compound & space group & system & functional & result \\
\hline
rutile-type ZrO2 & P42/mnm & +1% biaxial strain in the (001) plane, other dimensions held & rigid-ion Morse (force field) & strain energy 4.519 meV atom⁻¹; ⟨σ$_{∥}$⟩ (tension positive) 5.519 GPa \\
FePdNi6 & P4/mmm & +3% biaxial strain in the (001) plane & PET-OMat-S (machine-learned potential) & strain energy 13.17 meV atom⁻¹; ⟨σ$_{∥}$⟩ (tension positive) 5.617 GPa \\
monoclinic Co1 Ni3 Si4 Ti4 & Pm & under biaxial strain of +2% in the (001) plane, other dimensions fixed & MACE-MPA-0 (machine-learned potential) & strain energy 11.74 meV atom⁻¹; ⟨σ$_{∥}$⟩ (tension positive) 6.799 GPa \\
ZrSiO4 & F-43m & -0.5% biaxial strain in the (110) plane & SevenNet-0 (machine-learned potential) & strain energy 0.381 meV atom⁻¹; ⟨σ$_{∥}$⟩ (tension positive) -0.505 GPa \\
ScAlO$_{3}$ perovskite & - & -1.2% isotropic strain within the (001) plane & PBE & strain energy 3.859 meV atom⁻¹; ⟨σ$_{∥}$⟩ (tension positive) -5.129 GPa \\
trigonal ordered W$_{0.5}$Mo$_{0.5}$Se$_{2}$ & P$\bar{3}$m1 & +3% isotropic strain within the (0001) plane & rev-vdW-DF2 & strain energy 23.27 meV atom⁻¹; ⟨σ$_{∥}$⟩ (tension positive) 5.884 GPa \\
SnGe5N8 & R-3m & -2.4% biaxial strain in the (11-20) plane & MACE-MPA-0 (machine-learned potential) & strain energy 17.00 meV atom⁻¹; ⟨σ$_{∥}$⟩ (tension positive) -10.81 GPa \\
triclinic O4 Rb4 Sn1 & P$\bar{1}$ & +1% [100] uniaxial strain & WC & strain energy 0.274 meV atom⁻¹; uniaxial stress (+ tensile, − compressive) 0.405 GPa \\